First-principles data

Compound  Symmetry  System  Method  Remark  Result
Ge$_{3}$AsO$_{4}$F$_{3}$  R3  -  mBEEF  -  theoretical bandgap energy 4.5 eV
In4Sn4BiSb3  Cm  -  MS0  -  theoretical bandgap energy 0.0 eV
Mn2ZrCSi  Cmcm  spins alternating (100) planes  DFT-r2SCAN  -  electronic DOS in a window of about ±0.4 eV centered on the Fermi energy 0.652 states/eV per atom; largest on-site spin moment 2.067 μB; energy referenced to the solution from a ferromagnetic initial guess 86.81 meV per Mn atom
tetragonal PtS  -  +1.5% (001) biaxial strain  DFT (LDA)  -  lowest optical phonon frequency at Γ (imaginary shown as negative) 104.6 cm⁻¹
Zn$_{5}$SeTe$_{4}$  I-4  -  optPBE-vdW  -  orientationally averaged effective hole mass (harmonic average) 0.175 m0; median optical transition energy E$_{med}$ 4.179 eV
PbSi$_{7}$C$_{3}$Ge$_{5}$  R3m  at a pressure of 8 GPa  DFT-HSE06  -  mean atomic volume 17 Å^3/atom
Cd6PbS3Te4  R3m  -  optB88-vdW  -  theoretical bandgap energy 0.0 eV
Fe$_{5}$CoAl$_{2}$  Pbam  at the lattice parameters of Fe$_{5}$CoGa$_{2}$  DFT-r2SCAN  -  optical reflectance for 589 nm light 64.59 %; RI at 589 nm 2.530; extinction coefficient at 589 nm 4.015; RI at 193 nm 1.590; extinction coefficient at 193 nm 1.891
Ru5Sn2Si  Fmmm  on the lattice of Fe5Sn2Si  DFT-HSE06  -  electronic DOS in a window of about ±0.4 eV centered on the Fermi energy 0.207 states/eV per atom
KCuC$_{2}$  P4/mmm  -  DFT (LDA)  doubtful: it includes the strain energy of another functional's geometry  E$_{f}$ 0.4 eV per atom
Sc$_{4}$NiPt$_{2}$Pd  R-3m  -  DFT-PBEsol  -  E$_{f}$ -1.0 eV per atom
BaPd$_{3}$Ni$_{2}$  P6/mmm  -  DFT-PBEsol  -  E$_{f}$ -0.2 eV per atom
Ga$_{7}$AlTeSe$_{7}$  P3m1  uniaxially strained by +1% along [1-100], zero transverse strain  r2SCAN+D3(BJ)  -  theoretical lowest direct bandgap 1.029 eV
C$_{28}$H$_{30}$O$_{2}$S$_{2}$  P-1  at a pressure of 2 GPa  DD-RSH-CAM  -  theoretical lowest direct bandgap 2.382 eV
Ag3Sn2Sb  P4/mmm  -  DFT (LDA)  -  electronic DOS in a window of about ±0.2 eV centered on the Fermi energy 0.370 states/eV per atom
MoNi$_{2}$Cu  I4/mmm  -  MACE-MPA-0 (machine-learned potential)  -  compression modulus 227 GPa